Relaxed structures from a DFT study of the reaction InMe3 → InMe2* + Me* (dissociative adsorption) on bare Co(0001)

They can include metastable forms and reference structures, such as a clean host or a free molecule. Learned potentials proposed many of the starting structures, and made any amorphous part.

A slab (C3Co64H9In, net moment 114.6 μB), relaxed in r2SCAN+rVV10 with the first 32 atoms held:
77
Lattice="9.8533 0 0 -4.9267 8.5332 0 0 0 25" pbc="T T F"
Co 0 1.422 6
Co 2.463 1.422 6
Co 4.927 1.422 6
Co 7.39 1.422 6
Co -1.232 3.555 6
Co 1.232 3.555 6
Co 3.695 3.555 6
Co 6.158 3.555 6
Co -2.463 5.689 6
Co 0 5.689 6
Co 2.463 5.689 6
Co 4.927 5.689 6
Co -3.695 7.822 6
Co -1.232 7.822 6
Co 1.232 7.822 6
Co 3.695 7.822 6
Co 1.232 0.711 8.001
Co 3.695 0.711 8.001
Co 6.158 0.711 8.001
Co 8.622 0.711 8.001
Co 0 2.844 8.001
Co 2.463 2.844 8.001
Co 4.927 2.844 8.001
Co 7.39 2.844 8.001
Co -1.232 4.978 8.001
Co 1.232 4.978 8.001
Co 3.695 4.978 8.001
Co 6.158 4.978 8.001
Co -2.463 7.111 8.001
Co 0 7.111 8.001
Co 2.463 7.111 8.001
Co 4.927 7.111 8.001
Co -3.701 7.825 10.049
Co -0.002 1.431 10.071
Co 2.461 1.421 10.059
Co 4.924 1.423 10.057
Co 7.387 1.436 10.07
Co -1.235 3.559 10.094
Co 1.222 3.553 10.068
Co 3.692 3.559 10.056
Co 6.166 3.556 10.079
Co -2.46 5.682 10.082
Co -0.017 5.682 10.079
Co 2.458 5.688 10.06
Co 4.923 5.686 10.057
Co -1.231 7.826 10.055
Co 1.23 7.82 10.059
Co 3.688 7.827 10.054
Co 1.229 0.7 11.984
Co 3.696 0.709 11.979
Co 6.155 0.71 11.98
Co 8.618 0.677 11.97
Co 0.01 2.836 12.043
Co 2.466 2.84 11.971
Co 4.93 2.843 11.973
Co 1.251 4.991 11.971
Co 3.694 4.977 11.99
Co 6.125 4.997 12.003
Co -2.457 7.121 11.978
Co -0.007 7.113 11.982
Co 2.463 7.113 11.991
Co 4.925 7.114 11.981
Co 7.384 2.84 12.055
Co -1.234 4.988 12.094
C -1.19 3.492 13.69
H -0.318 2.938 14.095
H 7.769 2.992 14.112
H -1.143 4.493 14.158
In -3.556 6.475 14.33
H 5.514 3.869 14.936
H 1.493 0.544 15.189
H -1.802 8.396 15.193
C 5.648 4.771 15.53
C -2.841 8.202 15.461
H 4.69 5.044 15.979
H 6.376 4.598 16.325
H -2.924 8.011 16.531

A slab (C3Co64H9In, net moment 114.7 μB), relaxed in r2SCAN+rVV10 with the first 32 atoms held:
77
Lattice="9.8533 0 0 -4.9267 8.5332 0 0 0 25" pbc="T T F"
Co 0 1.422 6
Co 2.463 1.422 6
Co 4.927 1.422 6
Co 7.39 1.422 6
Co -1.232 3.555 6
Co 1.232 3.555 6
Co 3.695 3.555 6
Co 6.158 3.555 6
Co -2.463 5.689 6
Co 0 5.689 6
Co 2.463 5.689 6
Co 4.927 5.689 6
Co -3.695 7.822 6
Co -1.232 7.822 6
Co 1.232 7.822 6
Co 3.695 7.822 6
Co 1.232 0.711 8.001
Co 3.695 0.711 8.001
Co 6.158 0.711 8.001
Co 8.622 0.711 8.001
Co 0 2.844 8.001
Co 2.463 2.844 8.001
Co 4.927 2.844 8.001
Co 7.39 2.844 8.001
Co -1.232 4.978 8.001
Co 1.232 4.978 8.001
Co 3.695 4.978 8.001
Co 6.158 4.978 8.001
Co -2.463 7.111 8.001
Co 0 7.111 8.001
Co 2.463 7.111 8.001
Co 4.927 7.111 8.001
Co -0.011 1.418 10.068
Co 2.461 1.422 10.059
Co 4.926 1.425 10.065
Co 7.394 1.416 10.067
Co -1.231 3.56 10.058
Co 1.233 3.555 10.058
Co 3.698 3.556 10.064
Co 6.157 3.554 10.062
Co -2.463 5.689 10.062
Co -0.008 5.688 10.067
Co 2.46 5.696 10.071
Co 4.923 5.7 10.067
Co -3.703 7.818 10.07
Co -1.234 7.825 10.06
Co 1.233 7.82 10.073
Co 3.69 7.821 10.079
Co 1.255 0.725 11.967
Co 3.697 0.709 11.989
Co 6.133 0.727 11.976
Co 8.619 0.718 12.04
Co -0.003 2.848 11.975
Co 7.401 2.832 11.985
Co 2.468 2.851 11.987
Co 4.941 2.851 12.017
Co -1.246 4.97 12.01
Co 1.221 4.979 11.982
Co 3.693 4.952 11.969
Co 6.15 4.989 11.994
Co -2.465 7.106 11.987
Co -0.005 7.106 11.984
Co 2.45 7.105 12.049
Co 4.933 7.106 12.036
C 3.7 7.826 13.654
H 8.626 0.309 14.093
H 2.816 7.311 14.083
H 4.579 7.313 14.088
In 6.862 3.943 14.332
H -0.736 2.485 15.05
H 4.521 5.134 15.193
C 8.169 2.681 15.549
C 5.539 5.153 15.582
H 5.9 6.182 15.608
H 7.656 1.736 15.741
H -1.509 3.19 16.497
H 5.557 4.74 16.592

A slab (C3Co64H9In, net moment 114.5 μB), relaxed in r2SCAN+rVV10 with the first 32 atoms held:
77
Lattice="9.8533 0 0 -4.9267 8.5332 0 0 0 25" pbc="T T F"
Co 0 1.422 6
Co 2.463 1.422 6
Co 4.927 1.422 6
Co 7.39 1.422 6
Co -1.232 3.555 6
Co 1.232 3.555 6
Co 3.695 3.555 6
Co 6.158 3.555 6
Co -2.463 5.689 6
Co 0 5.689 6
Co 2.463 5.689 6
Co 4.927 5.689 6
Co -3.695 7.822 6
Co -1.232 7.822 6
Co 1.232 7.822 6
Co 3.695 7.822 6
Co 1.232 0.711 8.001
Co 3.695 0.711 8.001
Co 6.158 0.711 8.001
Co 8.622 0.711 8.001
Co 0 2.844 8.001
Co 2.463 2.844 8.001
Co 4.927 2.844 8.001
Co 7.39 2.844 8.001
Co -1.232 4.978 8.001
Co 1.232 4.978 8.001
Co 3.695 4.978 8.001
Co 6.158 4.978 8.001
Co -2.463 7.111 8.001
Co 0 7.111 8.001
Co 2.463 7.111 8.001
Co 4.927 7.111 8.001
Co 2.463 1.426 10.048
Co -0.005 1.425 10.056
Co 4.927 1.426 10.054
Co 7.387 1.42 10.06
Co -1.233 3.556 10.056
Co 1.229 3.555 10.058
Co 3.691 3.566 10.068
Co 6.155 3.568 10.069
Co -2.476 5.688 10.078
Co -0.003 5.694 10.056
Co 2.469 5.687 10.066
Co 4.924 5.693 10.093
Co -3.706 7.816 10.084
Co -1.236 7.821 10.059
Co 1.229 7.823 10.061
Co 3.705 7.818 10.079
Co 1.227 0.718 11.983
Co 3.692 0.717 11.983
Co 6.155 0.715 11.991
Co 8.627 0.713 11.982
Co -0.003 2.842 11.978
Co 2.462 2.836 11.98
Co 4.925 2.812 11.967
Co 7.388 2.846 11.977
Co -1.237 4.975 11.972
Co 1.227 4.976 11.97
Co 3.683 4.97 12.043
Co -2.436 7.126 12.004
Co -0.005 7.113 11.994
Co 2.439 7.125 11.969
Co 6.161 4.974 12.051
Co 4.924 7.121 12.094
C 4.882 5.619 13.69
H 4.005 5.066 14.084
H 5.774 5.118 14.113
H 4.836 6.615 14.167
In -2.555 8.527 14.332
H -1.74 5.91 14.881
H 0.639 1.915 15.24
H 2.28 2.576 15.248
C 1.677 1.702 15.5
C -1.95 6.781 15.5
H -1.044 7.062 16.04
H -2.736 6.549 16.222
H 1.76 1.487 16.566

A slab (C3Co64H9In, net moment 114.5 μB), relaxed in r2SCAN+rVV10 with the first 32 atoms held:
77
Lattice="9.8533 0 0 -4.9267 8.5332 0 0 0 25" pbc="T T F"
Co 0 1.422 6
Co 2.463 1.422 6
Co 4.927 1.422 6
Co 7.39 1.422 6
Co -1.232 3.555 6
Co 1.232 3.555 6
Co 3.695 3.555 6
Co 6.158 3.555 6
Co -2.463 5.689 6
Co 0 5.689 6
Co 2.463 5.689 6
Co 4.927 5.689 6
Co -3.695 7.822 6
Co -1.232 7.822 6
Co 1.232 7.822 6
Co 3.695 7.822 6
Co 1.232 0.711 8.001
Co 3.695 0.711 8.001
Co 6.158 0.711 8.001
Co 8.622 0.711 8.001
Co 0 2.844 8.001
Co 2.463 2.844 8.001
Co 4.927 2.844 8.001
Co 7.39 2.844 8.001
Co -1.232 4.978 8.001
Co 1.232 4.978 8.001
Co 3.695 4.978 8.001
Co 6.158 4.978 8.001
Co -2.463 7.111 8.001
Co 0 7.111 8.001
Co 2.463 7.111 8.001
Co 4.927 7.111 8.001
Co -0.006 1.425 10.056
Co 2.46 1.421 10.053
Co 4.927 1.419 10.056
Co 7.387 1.424 10.06
Co -1.233 3.57 10.074
Co 1.226 3.553 10.051
Co 3.695 3.556 10.06
Co 6.161 3.557 10.055
Co -2.463 5.695 10.092
Co -0.006 5.692 10.085
Co 2.462 5.695 10.051
Co 4.926 5.692 10.053
Co -3.687 7.817 10.081
Co -1.237 7.819 10.092
Co 1.219 7.817 10.074
Co 3.69 7.826 10.056
Co 1.233 0.716 11.991
Co 6.165 0.707 11.985
Co 8.623 0.71 11.993
Co 3.694 0.751 11.972
Co -0.008 2.841 11.983
Co 2.461 2.841 11.976
Co 4.93 2.843 11.985
Co 7.398 2.841 11.985
Co 1.268 4.957 11.96
Co 3.697 4.981 11.976
Co 6.123 4.959 11.972
Co 2.462 7.12 11.982
Co 4.923 7.108 11.992
Co -1.235 4.989 12.054
Co -2.458 7.108 12.092
Co -0.011 7.108 12.054
C -1.172 6.365 13.693
H -1.159 5.336 14.105
H -0.273 6.867 14.104
H -2.039 6.864 14.165
In -4.711 8.41 14.329
H 2.177 1.654 15.111
H 4.566 5.818 15.088
H 0.583 2.383 15.358
H 3.156 6.85 15.37
C 1.168 1.47 15.481
C 4.24 6.784 15.476
H 1.199 1.189 16.535
H 4.516 6.882 16.526

A slab (C3Co64H9In, net moment 114.6 μB), relaxed in r2SCAN+rVV10 with the first 32 atoms held:
77
Lattice="9.8533 0 0 -4.9267 8.5332 0 0 0 25" pbc="T T F"
Co 0 1.422 6
Co 2.463 1.422 6
Co 4.927 1.422 6
Co 7.39 1.422 6
Co -1.232 3.555 6
Co 1.232 3.555 6
Co 3.695 3.555 6
Co 6.158 3.555 6
Co -2.463 5.689 6
Co 0 5.689 6
Co 2.463 5.689 6
Co 4.927 5.689 6
Co -3.695 7.822 6
Co -1.232 7.822 6
Co 1.232 7.822 6
Co 3.695 7.822 6
Co 1.232 0.711 8.001
Co 3.695 0.711 8.001
Co 6.158 0.711 8.001
Co 8.622 0.711 8.001
Co 0 2.844 8.001
Co 2.463 2.844 8.001
Co 4.927 2.844 8.001
Co 7.39 2.844 8.001
Co -1.232 4.978 8.001
Co 1.232 4.978 8.001
Co 3.695 4.978 8.001
Co 6.158 4.978 8.001
Co -2.463 7.111 8.001
Co 0 7.111 8.001
Co 2.463 7.111 8.001
Co 4.927 7.111 8.001
Co -0.011 1.421 10.071
Co 2.46 1.424 10.057
Co 4.926 1.429 10.063
Co 7.395 1.418 10.069
Co -1.233 3.559 10.064
Co 1.23 3.555 10.061
Co 3.696 3.557 10.065
Co 6.155 3.557 10.063
Co -2.461 5.691 10.057
Co -0.005 5.687 10.065
Co 2.459 5.695 10.073
Co 4.921 5.699 10.067
Co -3.705 7.819 10.067
Co -1.233 7.827 10.058
Co 1.234 7.82 10.07
Co 3.69 7.822 10.079
Co 1.254 0.726 11.966
Co 3.699 0.712 11.985
Co 6.134 0.726 11.969
Co 8.619 0.719 12.04
Co -0.005 2.848 11.989
Co 2.461 2.849 11.988
Co 7.396 2.835 11.998
Co 4.939 2.856 12.019
Co -1.242 4.972 12.005
Co 1.223 4.978 11.985
Co 3.697 4.951 11.975
Co 6.156 4.993 11.985
Co -2.462 7.109 11.976
Co -0.005 7.104 11.982
Co 2.451 7.105 12.047
Co 4.932 7.105 12.035
C 3.706 7.818 13.652
H 8.634 0.301 14.088
H 2.819 7.309 14.082
H 4.585 7.306 14.086
In 6.949 4.023 14.334
H -3.145 6.706 15.027
H 6.908 1.425 15.273
C 6.455 5.78 15.54
H 8.514 2.132 15.567
C 7.44 2.316 15.605
H 5.386 5.765 15.765
H -2.839 5.708 16.474
H 7.15 2.56 16.628

A slab (C3Co64H9In, net moment 114.5 μB), relaxed in r2SCAN+rVV10 with the first 32 atoms held:
77
Lattice="9.8533 0 0 -4.9267 8.5332 0 0 0 25" pbc="T T F"
Co 0 1.422 6
Co 2.463 1.422 6
Co 4.927 1.422 6
Co 7.39 1.422 6
Co -1.232 3.556 6
Co 1.232 3.556 6
Co 3.695 3.556 6
Co 6.158 3.556 6
Co -2.463 5.689 6
Co 0 5.689 6
Co 2.463 5.689 6
Co 4.927 5.689 6
Co -3.695 7.822 6
Co -1.232 7.822 6
Co 1.232 7.822 6
Co 3.695 7.822 6
Co 1.232 0.711 8.001
Co 3.695 0.711 8.001
Co 6.158 0.711 8.001
Co 8.622 0.711 8.001
Co 0 2.844 8.001
Co 2.463 2.844 8.001
Co 4.927 2.844 8.001
Co 7.39 2.844 8.001
Co -1.232 4.978 8.001
Co 1.232 4.978 8.001
Co 3.695 4.978 8.001
Co 6.158 4.978 8.001
Co -2.463 7.111 8.001
Co 0 7.111 8.001
Co 2.463 7.111 8.001
Co 4.927 7.111 8.001
Co -0.002 1.422 10.056
Co 2.468 1.417 10.072
Co 4.916 1.424 10.079
Co 7.387 1.422 10.058
Co -1.237 3.558 10.055
Co 1.229 3.555 10.056
Co 3.693 3.554 10.058
Co 6.156 3.555 10.061
Co -2.465 5.701 10.069
Co -0.004 5.701 10.067
Co 2.457 5.692 10.053
Co 4.923 5.688 10.061
Co -3.693 7.816 10.076
Co -1.235 7.826 10.085
Co 1.223 7.823 10.073
Co 3.695 7.823 10.063
Co 1.202 0.72 11.971
Co 6.178 0.734 11.976
Co 8.622 0.698 11.985
Co 0.003 2.849 11.98
Co 2.466 2.844 11.98
Co 7.38 2.848 11.988
Co 4.922 2.86 12.003
Co -1.235 4.953 11.964
Co 1.23 4.981 11.97
Co 3.678 4.979 11.983
Co 6.166 4.982 11.994
Co -2.471 7.11 12.049
Co 0.007 7.109 12.047
Co 2.462 7.109 11.978
Co 4.926 7.103 12.008
Co 3.696 0.726 12.057
C -1.223 7.819 13.671
H 3.706 0.305 14.106
H -2.104 7.307 14.103
H -0.338 7.307 14.098
In 4.885 4.97 14.33
H -2.261 4.787 14.96
H 2.313 4.319 15.094
H 2.603 6.046 15.368
C 3.028 5.047 15.477
C 6.695 4.961 15.552
H -3.085 5.922 16.065
H 6.589 4.172 16.3
H 3.241 4.85 16.529
